Simulation summary

crystal & space group & case & method & result \\
\hline
hexagonal CsZnP & P-6m2, no. 187 & uniaxial [1-100] strain of -0.8% & PET-OMAD-S (machine-learned potential) & E_strained − E_unstrained 0.457 meV per atom; uniaxial stress σ (positive in tension) -0.706 GPa \\
wurtzite InAs & P63mc & +6.75% shear strain between [0001] and [1-100] & TM & E_strained − E_unstrained 7.737 meV per atom; σ_shear 1.301 GPa \\
TaWMo4CoIr & Pmm2 & - & MACE-MPA-0 (machine-learned potential) & cell volume per atom 15.3 Å^3/atom \\
hexagonal InHF2 & P6_3/mmc, no. 194 & - & DFT-PBEsol & formation energy from the elements -1.61 eV atom⁻¹ \\
Rb5RhTeO2 & P4/mmm & - & DFT-PBEsol & lowest optical phonon frequency at Γ (imaginary shown as negative) 42.21 cm^-1 \\
cubic Ir7Hg & Fm-3m, no. 225 & - & r2SCAN+rVV10 & theoretical energy band gap 0.00 eV \\
tetragonal Ti2FeCo9 & P4/mmm, no. 123 & - & PET-OMat-S (machine-learned potential) & K0 154 GPa \\
hexagonal LiS & P6_3/mmc, no. 194 & +4.5% isotropic strain within the (0001) plane & DFT-HSE06 & strain perpendicular to the (0001) plane -0.425 % \\